First-principles data

Ag3In2Sn2 (C2/m), (001) surface plane, 9.6 Å thin film; PET-MAD-S 1.6 (machine-learned potential); surface energy 0.46 J/m2
Zn5SeTe4 (I-4m2), (100) surface, 8.5 Å film; HSE; surface energy 0.27 J/m2
Hf4BiAsP2 (P-6m2), (11-20) surface plane, 9.3 Å thin film; MACE-MPA-0 (machine-learned potential); surface energy 1.47 J/m2
Pt2PdSn6 (P-3m1), (10-10) surface, 7.9 Å film; GGA-PBEsol; surface energy 0.87 J/m2
ordered Mg0.8Zn0.2In (P4/mmm), (110) surface plane, 8.9 Å thin film; HSE (remark: doubtful: it includes the strain energy of another functional's geometry); surface energy 0.62 J/m2
Cs2GeCl5Br (I4mm), (100) surface, 11.0 Å film; r2SCAN+SOC (remark: doubtful: it includes the strain energy of another functional's geometry); surface energy 0.12 J/m2
Sc2InAl2N5 (Imm2), (010) surface plane, 6.6 Å thin film; MACE-MPA-0 (machine-learned potential); surface energy 0.88 J/m2
TiMnFePt (F-43m), (110) surface plane, 8.5 Å thin film; AM05 (remark: doubtful: it includes the strain energy of another functional's geometry); surface energy 2.43 J/m2
SrPdAuSi2 (I-4m2), (100) surface, 4.3 Å film; PET-MAD-S 1.6 (machine-learned potential); surface energy 0.95 J/m2
TiCoAs (Pnma), (010) surface plane, 5.5 Å thin film; GGA-PBEsol; surface energy 2.46 J/m2
MgZrSn (P4/nmm), (001) surface plane, 7.8 Å thin film; HSE (remark: doubtful: it includes the strain energy of another functional's geometry); surface energy 1.27 J/m2
HgZn3S3Se (R3m), (11-20) surface, 3.9 Å film; PET-MAD-S 1.6+D3(BJ) (machine-learned potential); surface energy 0.45 J/m2
LaNiSi2 (R-3m), (11-20) surface plane, 7.8 Å thin film; HSE (remark: doubtful: it includes the strain energy of another functional's geometry); surface energy 1.23 J/m2
ordered InP0.5As0.5 (P-6m2), (11-20) surface plane, 3.9 Å thin film; PBEsol+D3(BJ) (remark: doubtful: it includes the strain energy of another functional's geometry); surface energy 0.67 J/m2
Pb4SSe2Te (C2/m), (001) surface plane, 14.2 Å thin film; GGA-PBEsol; surface energy 0.48 J/m2
V4WIr5 (P4/mmm), (101) surface, 10.8 Å film; HSE (remark: doubtful: it includes the strain energy of another functional's geometry); surface energy 2.87 J/m2
MgTl2Cl4 (C2/m), (001) surface plane, 15.1 Å thin film; HISS (remark: doubtful: it includes the strain energy of another functional's geometry); surface energy 0.08 J/m2
Pt3Ni5 (P4/mmm), (110) surface plane, 9.4 Å thin film; r²SCAN; surface energy 2.23 J/m2
TaNbGe (Pnma), (001) surface, 12.7 Å film; GGA-PBEsol; surface energy 2.42 J/m2
CaHfN2 (R-3m), (10-10) surface plane, 9.4 Å thin film; r²SCAN; surface energy 3.28 J/m2
Pt2CuIn (I4/mmm), (100) surface plane, 6.0 Å thin film; HSE12s (remark: doubtful: it includes the strain energy of another functional's geometry); surface energy 1.53 J/m2
BaCu8P4 (P-1), (100) surface, 15.1 Å film; HSE (remark: doubtful: it includes the strain energy of another functional's geometry); surface energy 0.89 J/m2
La2Ni2Ag (P4/mbm), (101) surface plane, 8.5 Å thin film; HSE (remark: doubtful: it includes the strain energy of another functional's geometry); surface energy 1.02 J/m2
MgAcReO6 (P312), (11-20) surface, 10.5 Å film; r²SCAN; surface energy 1.03 J/m2
Cd2HgTe3 (Cc), (010) surface plane, 6.9 Å thin film; HSE; surface energy 0.20 J/m2
InSnSb (P3m1), (11-20) surface plane, 4.3 Å thin film; GGA-PBEsol; surface energy 0.46 J/m2
V2MoSi (Ama2), (110) surface, 9.6 Å film; PET-MAD-S 1.6 (machine-learned potential); surface energy 2.85 J/m2
Mg3PtGa3Ge2 (P-62m), (10-10) surface plane, 11.7 Å thin film; HSE (remark: doubtful: it includes the strain energy of another functional's geometry); surface energy 0.79 J/m2
RuPdZnGa (F-43m), (110) surface plane, 4.2 Å thin film; HSE (remark: doubtful: it includes the strain energy of another functional's geometry); surface energy 1.67 J/m2
Ta5NbW6 (Immm), (001) surface plane, 6.8 Å thin film; DFT-LDA (remark: doubtful: it includes the strain energy of another functional's geometry); surface energy 3.60 J/m2
Ag3Cu7 (P4/mmm), (110) surface, 8.0 Å film; HSE (remark: doubtful: it includes the strain energy of another functional's geometry); surface energy 1.10 J/m2
Ag8In3 (C2/m), (110) surface plane, 3.7 Å thin film; GGA-PBEsol; surface energy 0.99 J/m2